We ran DFT-PBEsol on monoclinic Zn5S2SeTe2 in Cm (remark: doubtful) and found that its directionally averaged hole effective mass (harmonic mean) is 0.240 m_0.

When tetragonal TiGeSi in P4/mmm (on the lattice of WGeSi) is calculated with DFT-HSE06, the calculated electronic band gap is 0.00 eV.

We ran r²SCAN+D3(BJ) on SiTe in Cmc21 (-1% biaxial strain in the (010) plane) and found that its strain energy is 1.845 meV/atom and its mean biaxial stress (tension positive) is -1.041 GPa.

We ran PBEsol+DMFT on rhombohedral CdNiC2O6 in R-3 (+2% biaxial strain in the (0001) plane, other dimensions held) and found that its largest long-lived d-shell local moment in the paramagnetic state is 1.891 μB and its largest instantaneous d-electron local moment is 1.920 μB.